Calculated properties

According to GGA-PBEsol, a substitutional Cd impurity at the Nb site (Cd<sub>Nb</sub>) in niobium tetratelluride (NbTe<sub>4</sub>) (space group C2/c, no. 15) (1 of 6 replaced) (remark: doubtful) has a substitution energy E<sub>sub</sub> of 2.42 eV. According to r²SCAN, the (001) surface of TaV2N (space group C2/m) (5.6 Å film) has a calculated bandgap of 0.00 eV. According to HSE, the (100) surface of ScNbSi (space group P4/nmm, no. 129) (9.6 Å thick) has a WF of 3.83 eV. According to HSE, the (311) surface of L12 CrPt<sub>3</sub> (space group Pm-3m, no. 221) (4.7 Å thick) (remark: doubtful) has a WF of 5.37 eV. At the GGA-PBEsol level, the (010) surface of Y<sub>2</sub>NiGe<sub>6</sub> (space group Amm2, no. 38) (7.9 Å thick) shows a WF of 4.17 eV. At the MACE-MPA-0 (machine-learned potential) level, a substitutional As impurity at the Te site (As<sub>Te</sub>) (site 5 of 5) in MgCd<sub>4</sub>Te<sub>5</sub> (space group R3m, no. 160) (1 of 20 replaced) shows a substitution energy E<sub>sub</sub> of 0.87 eV. At the HSE level, Sb substituting for Te (next to 1 Ag and 3 Ga) in AgGaTe2 (space group R3m) (1 in 14) shows a substitution energy E<sub>sub</sub> of 0.27 eV. According to PET-OMAD-S (machine-learned potential), the (100) surface of Ti2W2CN (space group I-4m2) (8.4 Å film) has a surface energy σ of 2.27 J/m^2. According to B3PW91, a neutral S-on-Pb antisite defect (S<sub>Pb</sub>) in PbSnSSe (space group P2<sub>1</sub>/m, no. 11) (32-site supercell) has a calculated widest gap in the density of states around E<sub>F</sub> of 0.723 eV and a calculated E<sub>gap</sub> (HOMO-LUMO) of 0.476 eV. At the HSE level, a neutral Ga-on-Pd antisite in Sc2Pd2Ga (space group Immm) (30-atom cell) shows a density of states within about 0.4 eV of the Fermi energy of 0.465 states/eV per atom. According to OFR2, TaMn<sub>3</sub>Ni<sub>12</sub> (space group P4/mmm, no. 123) (remark: doubtful: it includes the strain energy of another functional's geometry) has a ΔH<sub>f</sub> of -0.19 eV/atom. According to HSE, the (001) surface of SiN<sub>2</sub> (space group Pa-3, no. 205) (4.4 Å thick) has a calculated minimum direct band gap of 4.482 eV. According to PET-OMAD-S (machine-learned potential), a neutral Zr-on-Ag antisite defect (Zr<sub>Ag</sub>) in ScZrIrAg (space group F-43m, no. 216) (pure-element reservoirs, 32-atom supercell) has a formation enthalpy of 0.55 eV. According to r²SCAN, a substitutional Bi impurity at the Sn site (Bi<sub>Sn</sub>) (4-fold site) in Sr<sub>2</sub>Zn<sub>4</sub>GaSn<sub>3</sub> (space group P-4m2, no. 115) (1 of 12 replaced) has a density of states within about 0.4 eV of the Fermi energy of 0.231 states/eV per atom. At the SevenNet-0 (machine-learned potential) level, a neutral vacancy on the La sublattice (V<sub>La</sub>) (site 1 of 2) in MgLa<sub>2</sub>Y (space group I-4m2, no. 119) (pure-element reservoirs, 36-atom supercell) shows a formation enthalpy of 0.62 eV. At the r²SCAN level, a neutral As-on-In antisite defect (As<sub>In</sub>) (site 3 of 7) in In<sub>7</sub>PAs<sub>4</sub>Sb<sub>2</sub> (space group R3m, no. 160) (pure-element reservoirs, 42-atom supercell) shows a formation enthalpy of 1.40 eV. At the LDA level, a substitutional Ta impurity at the vanadium site (Ta<sub>V</sub>) (site 2 of 2) in Mo<sub>2</sub>V<sub>2</sub>S<sub>3</sub>Se<sub>5</sub> (space group Pm, no. 6) (1 of 4 replaced) (remark: doubtful: it includes the strain energy of another functional's geometry) shows a substitution energy E<sub>sub</sub> of -0.27 eV. According to r²SCAN, the (110) surface of Co5GaAl4 (space group P4/mmm) (4.0 Å film) (remark: doubtful) has a density of states within about 0.2 eV of the Fermi energy of 0.529 states/eV per atom and a DOS spin polarization near E<sub>F</sub> of -7.41 %. At the GGA-PBEsol level, the (101) surface of NaFeP (space group P4/nmm, no. 129) (9.8 Å thick) shows a calculated bandgap of 0.00 eV. According to r²SCAN, La<sub>3</sub>As<sub>2</sub>S (space group Immm, no. 71) has a density of states within about 0.2 eV of the Fermi energy of 0.302 states/eV per atom. At the GGA-PBEsol level, YZr<sub>2</sub>Zn<sub>9</sub> (space group R-3m, no. 166) shows a bulk modulus B<sub>0</sub> of 105 GPa. According to GGA-PBEsol, a neutral vacancy on the Ti sublattice (V<sub>Ti</sub>) in TiCo<sub>4</sub>Al<sub>5</sub> (space group P4/mmm, no. 123) (40-site supercell) has a mean outward relaxation of the nearest neighbours around the defect of -0.026 Å and a maximum host-atom displacement of 0.051 Å. According to HSE, Nb<sub>4</sub>Sn<sub>3</sub> (space group I4/mmm, no. 139) has a density of states within about 0.2 eV of the Fermi energy of 0.453 states/eV per atom. According to r2SCAN+SOC, the (110) surface of MgLa<sub>2</sub>Zn (space group P4/mmm, no. 123) (8.0 Å thick) (remark: doubtful: it includes the strain energy of another functional's geometry) has a surface energy σ of 0.85 J/m^2.